First-principles data

dissociation of Al(Me-amd)Cl* into AlCl* and Me-amd* on Al/Co-terminated CoAl(110), Me-amd: N,N'-dimethylacetamidinate
functional: r2SCAN+rVV10//rev-vdW-DF2
remark: this method puts whole depositions too far uphill; the slab's lower magnetic state isn't used
ΔE_rxn (species adsorbed separately): -0.14 eV

amorphous InGaZnO_x (In/Ga/Zn molar ratio 10/1/1), In atom (neighbours O at 2.15, 2.18, 2.20, 2.20, 2.28 and 2.32 Å; nearest metal In at 3.18 Å; 3.63 Å from the defect) at interstitial H (charge +1; as a hydroxyl; nearest metals In at 2.5 Å, In at 2.6 Å, In at 2.6 Å, In at 2.9 Å and In at 3.1 Å)
functional: DFT (r2SCAN)
remark: such values missed their lab check, which had only other elements; a learned potential made the glass; the sign means little, as η is near 1
C_Q (e²qQ/h) of ¹¹⁵In: -108 MHz
asymmetry parameter of the nuclear quadrupole interaction: 0.93

a-InGaZnO4 (cooling rate 3 K/ps), O atom (bonded to 1 In, 2 Ga and 1 Zn; 2.81 Å from the defect) at an O vacancy (charge 0; the missing O was bonded to 3 In; nearest metals In at 1.9 Å, In at 2.0 Å, In at 2.1 Å, Zn at 2.9 Å and Ga at 3.4 Å)
functional: LAK on r2SCAN geometries
remark: such values missed their lab check; a learned potential made the glass
NQCC C_Q for ¹⁷O: 2.95 MHz

initially bare rutile-phase SnO2(110) with O replaced by Cl (2 Cl per O) at an areal density of 7.0 O nm⁻², 1.29 nm² cell
functional: r2SCAN+rVV10
remark: a rebuilt layer, which a real surface needn't reach; sensitive to the slab's thickness
vacuum level offset between the modified and unmodified surfaces (modified minus unmodified), referenced to the bulk-like region of the slab: 0.68 eV

O vacancy close to the GaN(0001)/Al2O3 interface, 4.7 Å into the amorphous Al2O3 from interface 2, the N face, (000-1), of GaN against Al2O3, at a site bonded to 3 Al
functional: hybrid DFT (HSE06)
remark: one site in one model; includes a wider rearrangement of the stack; a lower structure may be missing; this method missed its lab check; includes rebonding
E_T,vert(+1→+2) − E_V(GaN): 1.00 eV
structural relaxation energy after vertical charging, q = +1 to q = +2: 1.67 eV
mass-weighted displacement ΔQ between charge states +2 and +1: 3.5 amu^½ Å

pseudomorphic Os on bare TiC(100)
functional: r2SCAN+rVV10
film strain from lattice misfit, bcc (100) at the same volume per atom as the unstrained state (positive for tension): 0.8 %

CH2OH* on Cl-precovered Rh(111), 7.0 Cl nm⁻², 1.01 nm² cell
functional: rev-vdW-DF2
remark: this method missed its lab check on clean surfaces
ΔE_f (vs. CH4(g), H2O(g), H2(g)): 1.41 eV
ΔE_ads relative to the clean surface (positive = weaker adsorption): 0.51 eV

a-SiO2 with OH coverage of 4.1 nm⁻², C atom (bonded to H, O and 2 C) of intact adsorbed AlMe2(OiPr), coverage 0.69 per nm²
functional: r2SCAN+rVV10
remark: one small patch, and a learned potential made the glass; the surface is metastable, as it has a lower form; at best metastable, as a reacted form is lower
bonded C–H distance: 1.10 Å
bonded C–O distance: 1.48 Å
C-C bond distance: 1.51 Å
height above the topmost non-hydrogen atom of the adsorbate-free surface: 1.2 Å